Simulation summary

r²SCAN predicts that GaY2SbO7 (Imma, orthorhombic) has a highest longitudinal-optic (LO) polar mode frequency of 773 cm⁻¹.